DFT results

formula; space group; case; theory; calculated Eg [eV]
monoclinic InAu₂Sb; #6; uniaxial [010] strain of +1.5%; DFT-PBEsol; 0.00
Na3As-type sodium phosphide; -; -; WC; 0.44
tetragonal In₄BiSb₃; #107; pressurized to 2 GPa; vdW-DF-cx; 0.00
InAl2P2As; I-4m2; -2.4% uniaxial strain along [110]; DFT-r2SCAN; 1.61
orthorhombic IrNi; #59; -; DFT-r2SCAN; 0.00
double perovskite Sr2AlTaO6; Fm-3m; +3% biaxial strain in the (110) plane; DFT-HSE06; 4.92
orthorhombic Ta₃W; #71; -; DFT-HSE06; 0.00
monoclinic Al₂H₅F; #5; -; GW (G0W0 from PBEsol); 5.31
rhombohedral CdZn₄SeTe₄; #160; -; r2SCANh; 1.36
trigonal SrMgAu₂Sn₂; #164; -; DFT-PBEsol; 0.00
hexagonal Ca₂Ag₆AlGa₃; #187; -; DFT-HSE06; 0.00
trigonal Pb₂ZnI₆; #162; using the Pb₂CdI₆ cell parameters; rev-vdW-DF2; 2.08
WOBr4; P1; -; vdW-DF2; 0.83
Rb2MnI4; I4/mmm; -; DFT-HSE06; 3.63
B2CO; I-42d; at 2.5 GPa; DFT-r2SCAN; 3.48
orthorhombic Cs₂HgClBr₃; #71; -; TPSS; 1.35